First-principles data

compound, system, method, remark, result
substitutional Mg on Cu sites at the (112)[1-10] symmetric tilt grain boundary of θ-phase CuAl2, areal solute density 1/0.83 nm⁻², DFT-r2SCAN, not checked against measurements; the fracture surfaces are metastable, "free-surface minus interface segregation energy per solute atom (Rice-Wang, negative = embrittling), with the solute at its as-cleaved surface site -0.51 eV; work of separation with solute minus that without, per area (solute not moved to another surface site after cleavage) -0.10 J/m²; ΔE_seg,surf vs substitutional site in bulk CuAl2, as-cleaved solute position, negative if bound -1.52 eV"
S substituting for Ru at the coincidence interface of RuAl(110) with O-terminated α-quartz SiO2(0001), "one solute atom per 1.26 nm², matched at 10:6 surface cells, rotated by 0°, SiO2 strained by 1.1% and -1%", RPBE, "the same calculation in r2SCAN missed its lab check; an idealized interface, with no sites tried inside the SiO2; the partner has distorted; the host has moments that may be an artifact; the interface was relaxed in a higher electronic state; the conductor would break within itself first; the fracture surfaces are metastable; the bare oxygen-rich face may have a lower form", "change in ideal work of separation per segregant atom, Rice-Wang thermodynamic model, segregant on the RuAl fracture surface (negative if embrittling) 0.23 eV"